Simulation summary

Q: What does rev-vdW-DF2 give for the dissociation of adsorbed MoOBr2 into adsorbed MoOBr and Br on Mo(111) (remark: the saddle has no imaginary mode on a rigid slab)?
A: The Mo-Br distance in the transition state (breaking bond) is 2.89 Å, the net Bader charge on the adsorbate in the transition state is -1.33 e and the zero-point correction to the forward barrier is -0.01 eV.

Task: estimate the rev-vdW-DF2 result for the reaction MoBr4* + SiCl3* → MoBr3* + SiBrCl3* on Mo/Si-terminated tetragonal MoSi2(110) (remark: close to its periodic image, so may depend on the cell's size; a much lower path may exist).
Answer: Mo-Br distance in the transition state (breaking bond) 3.50 Å, Br-Si distance in the transition state (forming bond) 3.13 Å, magnitude of the transition state's imaginary frequency (rigid slab) 39 cm-1, net Bader charge on the adsorbate in the transition state -1.35 e and zero-point correction to the forward barrier 0.00 eV